First-principles data

* gas-phase CO⁺ formation via e⁻ + Fe(CO)3(N2) → Fe(CO)2(N2) + CO⁺ + 2e⁻: ωB97M-V//ωB97X-D3(BJ) (remark: not checked against measurements; the double hybrid and the other functionals disagree; a ground state's spin is unsure) thermodynamic threshold energy at 0 K 15.49 eV
* the gas-phase dissociative ionization e⁻ + SnF4(NH3) → SnF3(NH3) + F⁺ + 2 e⁻: B2GP-PLYP-D3(BJ)//ωB97X-D3(BJ) (remark: not checked against measurements) thermodynamic threshold energy at 0 K 22.12 eV
* the gas-phase dissociative ionization e⁻ + CoOI → CoI + O⁺ + 2 e⁻: CCSD(T)//ωB97X-D3(BJ) (remark: not checked against measurements) thermodynamic threshold energy at 0 K 17.91 eV
* dissociative ionization of gaseous TiCl4(AsH3) to TiCl4⁺ + AsH3 + 2e⁻ by electron impact: ωB97M-V//ωB97X-D3(BJ) (remark: not checked against measurements) thermodynamic threshold energy at 0 K 11.33 eV
* dissociative ionization of gaseous Nb(SiH3)F4 to NbF4⁺ + SiH3 + 2e⁻ by electron impact: ωB97M-V//ωB97X-D3(BJ) (remark: not checked against measurements) thermodynamic threshold energy at 0 K 10.01 eV
* reaction CrF3(g) + e⁻ → CrF2(g) + F⁻(g): B2GP-PLYP-D3(BJ)//ωB97X-D3(BJ) (remark: not checked against measurements) thermodynamic threshold energy at 0 K 1.18 eV
* the gas-phase dissociative ionization e⁻ + IrClBr → IrBr⁺ + Cl + 2 e⁻: ωB97M-V//ωB97X-D3(BJ) (remark: not checked against measurements) thermodynamic threshold energy at 0 K 12.77 eV
* gas-phase electron–AsO(OH) collision process yielding the As(OH)⁺ fragment ion, a neutral O atom and 2 free electrons: B2GP-PLYP-D3(BJ)//ωB97X-D3(BJ) (remark: not checked against measurements) thermodynamic threshold energy at 0 K 13.97 eV
* dissociative electron ionisation of an isolated SiHFI2 molecule giving neutral SiHFI, I⁺ and 2 outgoing electrons: r²SCAN-D4//ωB97X-D3(BJ) (remark: not checked against measurements) thermodynamic threshold energy at 0 K 13.45 eV
* gas-phase dissociative ionization e⁻ + PH2(NEt2) → PH2 + NEt2⁺ (rearranged) + 2 e⁻: ωB97M-V//ωB97X-D3(BJ) (remark: not checked against measurements) thermodynamic threshold energy at 0 K 7.86 eV
* dissociative electron ionisation of an isolated AuCl(NH3) molecule giving neutral Au(NH3), Cl⁺ and 2 outgoing electrons: r²SCAN-D4//ωB97X-D3(BJ) (remark: not checked against measurements) thermodynamic threshold energy at 0 K 17.44 eV
* gas-phase dissociative electron attachment e⁻ + Hf(OMe)4(NHMe2) → Hf(OMe)4⁻ + HNMe2: B2GP-PLYP-D3(BJ)//ωB97X-D3(BJ) (remark: not checked against measurements) thermodynamic threshold energy at 0 K 1.64 eV